First-principles data

With r²SCAN, we obtain for interstitial O at the Σ5 (310)[001] symmetric tilt grain boundary in θ-CuAl2 (most stable interstitial site, one solute atom per 0.91 nm²) (remark: not checked against measurements) a segregation energy from an interstitial site in bulk CuAl2 (negative if bound) of -0.18 eV.
Calculations on interstitial N at the coincidence interface of Al-terminated θ-CuAl2(001) with O-terminated α-quartz SiO2(0001) (most stable interstitial site, one solute atom per 1.08 nm², matched at 3:5 surface cells, rotated by 15°, SiO2 strained by 3.5% and -0.4%) with r²SCAN (remark: not checked against measurements; an idealized interface, with no sites tried inside the SiO2; the partner has distorted) yield a segregation energy from an interstitial site in bulk CuAl2 (negative if bound) of -0.54 eV.
With RPBE, we obtain for interstitial O at the metastable form of the coincidence interface of Al-terminated θ-CuAl2(001) with Ta-terminated WC-type TaN(0001) (one solute atom per 1.08 nm², matched at 3:15 surface cells, rotated by 15°, TaN strained by 0.1% and -3.7%) (remark: not checked against measurements; an idealized interface, with no sites tried inside the TaN; the clean interface may be only metastable) a segregation energy from an interstitial site in bulk CuAl2 (negative if bound) (most stable site) of -0.60 eV.